Calculated properties

Formula  System  Functional  Remark  out-of-plane polar cation–anion displacement in cation layer 1 [angstrom]  out-of-plane polar cation–anion displacement in cation layer 2 [angstrom]  out-of-plane polar cation–anion displacement in cation layer 3 [angstrom]  out-of-plane polar cation–anion displacement in cation layer 4 [angstrom]  out-of-plane polar cation–anion displacement in cation layer 5 [angstrom]  out-of-plane polar cation–anion displacement in cation layer 6 [angstrom]
a shorted capacitor of tetragonal (P4mm) PbZr0.5Ti0.5O3 (001) between TiN(001) electrodes  17 cation planes thick, ending in (Zr,Ti)O2, ordered alloy, rock-salt TiN strained to fit the film, abrupt single-domain model, planes counted from the interface that the polarization points away from  r2SCAN+rVV10  not checked against measurements; the electrode is strained by up to 5.5%  0.38  0.44  0.35  0.46  0.34  0.45
shorted thin-film capacitor of wurtzite-structured ZnO(0001) with N-terminated VN(111) as top and bottom electrodes  8 cation planes thick, rock-salt VN strained to fit the film, abrupt single-domain model, planes counted from the interface that the polarization points away from  r2SCAN+rVV10  not checked against measurements; an electrode reconstructed  0.61  0.60  0.60  0.60  0.61  0.60
MFM capacitor at 0 V (ferroelectric: Pca21 Hf0.5Zr0.5O2 (111), both electrodes: Ir (111))  6 cation planes thick, ordered alloy, fcc Ir strained to fit the film, abrupt single-domain model, polarization counted from cubic fluorite, polarized from bottom to top, with one O vacancy just under cation plane 6 from the bottom (by its place in the cubic fluorite), on a site that is threefold in the bulk, one per 45 Å², neutral cell, planes counted from the interface that the polarization points away from  r2SCAN+rVV10  not checked against measurements; the vacancy moved to another sort of site, and these values are for that one  0.12  0.18  0.17  0.17  0.17  0.23
Pd(001) top electrode / P4mm PbTiO3(001) / SrO-terminated SrRuO3(001) bottom electrode stack under short-circuit conditions  17 cation planes thick, ending in TiO2, cubic perovskite SrRuO3 and fcc Pd strained to fit the film, abrupt single-domain model, polarized away from the top interface, planes counted from the interface that the polarization points away from  r2SCAN+rVV10  not checked against measurements  0.25  0.28  0.26  0.31  0.25  0.32
shorted metal-ferroelectric-metal structure of Pca2_1 ZrO2(111) with Ru(0001) as top and bottom electrodes  6 cation planes thick, hcp Ru strained to fit the film, abrupt single-domain model, polarization counted from cubic fluorite, with 1/2 O added and 1/2 H added for each outermost cation at its top interface, polarized away from the top interface, planes counted from the interface that the polarization points away from  r2SCAN+rVV10  not checked against measurements  0.17  0.16  0.17  0.17  0.17  0.21
shorted capacitor with a tetragonal PbTiO3 (001) ferroelectric layer (P4mm) on SrRuO3(001) and under SrVO3(001), each electrode SrO-terminated at the film  17 cation planes thick, ending in TiO2, cubic perovskite SrRuO3 and cubic perovskite SrVO3 strained to fit the film, abrupt single-domain model, polarized away from the top interface, reached by spontaneous reversal from the opposite polarity, planes counted from the interface that the polarization points away from  r2SCAN+rVV10  not checked against measurements  0.26  0.26  0.22  0.27  0.22  0.27
Pt(001) top electrode / P4mm PbTiO3(001) / SrO-terminated SrRuO3(001) bottom electrode stack under short-circuit conditions  17 cation planes thick, ending in TiO2, cubic perovskite SrRuO3 and fcc Pt strained to fit the film, abrupt single-domain model, polarized away from the top interface, planes counted from the interface that the polarization points away from  r2SCAN+rVV10  not checked against measurements  0.22  0.33  0.28  0.35  0.27  0.35
shorted MIM capacitor with a wurtzite Al0.67Sc0.33N(0001) dielectric and Pt(111) electrodes  8 cation planes thick, ordered alloy with zigzag chains of the rarer cation, fcc Pt strained to fit the film, single domain, with 1/3 F added for each outermost cation at its top interface, polarized toward the top interface, planes counted from the interface that the polarization points away from  r2SCAN+rVV10  not checked against measurements  0.41  0.48  0.47  0.47  0.48  0.47
a shorted capacitor of tetragonal (P4mm) KNbO3 (001) between VN(001) electrodes  17 cation planes thick, ending in KO, rock-salt VN strained to fit the film, started as one domain, polarity named as it started, planes counted from the interface that the polarization points away from  r2SCAN+rVV10  not checked against measurements; the film split into two opposed domains, so its polarization and field are only means  0.50  0.24  0.15  0.19  0.10  0.14